Computed values

| crystal | system | theory | remark | rate of uptake on bare silicon normalised to that on SiO2 (log10 of the ratio, 400 °C) |
|---|---|---|---|---|
| clean Si(100)-p(2×2) with buckled dimers vs. amorphous SiO2 with 4.1 OH/nm² | initial uptake of Si2H6 with no inhibitor, p_precursor = 10 Pa | transition-state theory on optB88-vdW//r2SCAN+rVV10 (no better than guessing on published processes) | r2SCAN+rVV10 missed its lab check on sticking probabilities; first steps on ideal surfaces, not a film's selectivity; one patch of a glass that a learned potential made; the slab has a lower form; this approach missed its lab check on selectivity | 9.0 |